Computed values

r2SCAN run on V4Te3Se5 in Pm, monoclinic finished: density of states within about 0.4 eV of the Fermi energy = 0.799 states/eV per atom
LAK run on InB3NP3 in Pm, monoclinic, at 12 gigapascals finished: calculated bandgap = 0.0 eV
HSE06 run on GaAl3BAs5 in R3m finished: calculated bandgap = 1.0 eV
PBEsol run on TiFeN in P4/nmm finished: density of states within about 0.2 eV of the Fermi energy = 0.642 states/eV per atom, DOS spin polarization near E_F = -5.56 %, Hill-averaged shear modulus G_H = 145.5 GPa, Young's modulus (Voigt–Reuss–Hill average) = 355.4 GPa, elastic stiffness c11 = 359.4 GPa, elastic stiffness c12 = 80.21 GPa
LDA run on Co2Pt in Cm, monoclinic finished: density of states within about 0.2 eV of the Fermi energy = 0.879 states/eV per atom, DOS spin polarization near E_F = -57.09 %, maximum local spin moment = 1.731 μ_B
LDA run on FePt4PdSb in P4/mmm finished: density of states within about 0.4 eV of the Fermi energy = 0.609 states/eV per atom, maximum local spin moment = 3.351 μ_B
CHGNet 0.3.0 (machine-learned potential) run on delafossite InAgO2 in R-3m, +1.12% shear strain between [1-100] and [11-20] finished: energy relative to the unstrained structure = 0.181 meV atom⁻¹, shearing stress = 0.327 GPa
PBEsol+SOC run on CaFe2Si2 in I4/mmm, tetragonal, uniaxial strain ε = -1% along [001] finished: magnetic moment per atom = 0.2 μ_B/atom
HSE06 run on CdSiP2 chalcopyrite, uniaxial strain ε = -2.4% along [110] finished: cell parameter a = 5.626 Å, cell length c = 10.63 Å, theoretical density = 3.997 g cm⁻³, mean nearest-neighbour distance = 2.320 Å, shortest center-to-vertex distance in the Cd coordination polyhedron = 2.544 Å, longest Cd–neighbour distance in the first coordination sphere = 2.561 Å; vs experiment: unstrained CdSiP2 (chalcopyrite, I-42d): density = 3.97 g/cm³ (pycnometric); unstrained CdSiP2 (tetragonal, I-42d): a = 5.678, c = 10.423 Å
HSE06 run on Mg2SiSe4 in P-3m1, trigonal finished: calculated bandgap = 2.2 eV
r2SCAN run on Li2Nb2Se3S in P3m1 finished: elastic stiffness c13 = 34.71 GPa, elastic stiffness c33 = 119.0 GPa, elastic stiffness c44 = 44.57 GPa, VRH Poisson's ratio = 0.217, longitudinal acoustic velocity (polycrystalline average) = 5.144 km s⁻¹, shear sound speed (polycrystalline) = 3.092 km s⁻¹
SCC-DFTB+LJ (tight binding) run on C22H12S2 in P2_1, monoclinic, at 6 gigapascals finished: hole effective mass m_h* harmonically averaged over directions = 3.488 m_e
HSE06 run on GaAl3P2As2 in Cmm2, orthorhombic finished: ΔE relative to the Amm2 configuration = 0.293 meV atom⁻¹
r2SCAN run on CoPt3Al12 in P4/mmm, tetragonal, (001) plane strained biaxially by -1.5% finished: density of states within about 0.4 eV of the Fermi energy = 0.381 states/eV per atom, average in-plane stress (tensile positive) = -4.618 GPa
PBEsol run on Cd3ZnS2Te2 in R3m, rhombohedral finished: elastic stiffness c44 = 13.85 GPa, VRH Poisson's ratio = 0.350, longitudinal acoustic velocity (polycrystalline average) = 3.708 km s⁻¹, shear sound speed (polycrystalline) = 1.781 km s⁻¹, Debye temperature derived from elastic moduli = 197.1 K
r2SCAN run on TaTiCu in P4/nmm, tetragonal finished: atomic volume = 16 A^3/atom